MoO3-II in P21/m; a model fitted to full electron-phonon transport (PBEsol, on bands fitted to HSE06's); best power factor with holes, as a mean over directions, by a model fitted to full matrix elements: 8.8 μW/(cm K²)
Ca₃Mg₂N₂O₂ in R3̄m; HSE06; formation energy: -1.78 eV per atom
CuGaHg₂Te₄ in I4̄; r2SCAN+rVV10; density: 7.11 g/cm³; energy above competing phases: 0 meV/atom; cohesive energy: 2.57 eV/atom
CaMgAl4C4 in P2/m, wavelength: 405, thickness: 400, diameter: 20, bias: 0.8, gap: HSE06, bands: semilocal, shift: -0.2; AMSET (on r2SCAN's bands) (remark: with an input set by hand); mobility of electrons in the photodiode: 130.7 cm²/(V s); mobility of holes in the photodiode: 49.2 cm²/(V s)
PdPo7O16 in P-1; r²SCAN; free path beyond which half of the heat is carried at 300 K by the Boltzmann equation in r2SCAN: 11.1 nm; share of the heat-carrying phonons' scattering that is by four-phonon collisions at 300 K by the Boltzmann equation in r2SCAN: 9.6 %
Mn₃OsW₂ in P6₃/mmc; r²SCAN; largest atomic moment: 2.53 μB; magnetisation: 0.00 T; size of the spin polarisation at Fermi level: 0.00 %; lead of parallel spins over the best other order: -184 meV per magnetic atom
Ge₅Nb₁₉ in P2/m, (111̄) face; r²SCAN; surface energy: 2.30 J/m²
La3CrS6 in Pnnm; r²SCAN; theoretical band gap: 0.71 eV
BaOSeZn in Cmcm; HSE06; magnetic moment: 0.00 μB per atom
Al₂N₄SiZn in Pmn2₁; r²SCAN; formation energy: -1.30 eV per atom
BaSnGeSbAs in R3m; r²SCAN; lattice thermal conductivity in its best direction at 300 K by the Boltzmann equation in r2SCAN: 2.60 W/(m K)
La8Ac3TlPo12 in P-3m1, wavelength: 633, thickness: 10; r2SCAN, from the optical spectrum; plasma energy of the free electrons: 2.52 eV
Mo2SiS6 in P-3m1, temperature: 300; r2SCAN+rVV10; mean lattice thermal conductivity with one isotope of each element at 300 K by the Boltzmann equation in r2SCAN: 58.76 W/(m K); share of the heat-carrying phonons' scattering that is by four-phonon collisions at 300 K by the Boltzmann equation in r2SCAN: 2.0 %; free path beyond which half of the heat is carried at 300 K by the Boltzmann equation in r2SCAN: 124.3 nm
B₆Mg₄O₁₃ in I4̄3m; HSE06; theoretical band gap: 6.74 eV
N₅NaTa₃ in Cmcm, (043) face; r²SCAN; surface energy: 1.17 J/m²
Be₇Cu₆ in R3̄m; r²SCAN; volume: 9.4 Å³ per atom
sodalite-type C4A3; r²SCAN; theoretical least direct gap: 4.53 eV
LuLF in P4̄2c; r²SCAN; static dielectric constant: 8.2
CaO₁₁V₄ in Cmcm, temperature: 300; Boltzmann equation in the hybrid HSE06; mean lattice thermal conductivity at 300 K by the Boltzmann equation in HSE06: 1.95 W/(m K); lattice thermal conductivity in its worst direction at 300 K by the Boltzmann equation in HSE06: 0.77 W/(m K); ratio of the best direction's lattice thermal conductivity to the worst's at 300 K by the Boltzmann equation in HSE06: 4.52; mean width of the phonons, as a share of their frequency, in HSE06 at 300 K: 5.6 %; share of the lattice thermal conductivity that is tunnelling between modes in HSE06 at 300 K: 28 %
MgO₃Pd in P3̄1c; r2SCAN+rVV10; theoretical band gap: 1.66 eV
hafnium titanate in I4̄m2; HSE06; theoretical band gap: 3.77 eV; vs measured: HfTiO4 (orthorhombic, Pbcn): optical gap 3.42 eV (film, annealed, indirect allowed transition, XPS Hf:Ti 0.38:0.62, optical absorption)
NpO₄Th in P4/mmm; r2SCAN+U; theoretical band gap: 1.45 eV
K₂O₆SbTa in P4/mmm; r²SCAN; density: 6.30 g/cm³; cohesive energy: 5.25 eV/atom
RbNi2F6 in Fd-3m; r²SCAN; density: 4.17 g/cm³; energy above competing phases: -5 meV/atom; cohesive energy: 4.06 eV/atom; states at Fermi level: 0.17 per eV per atom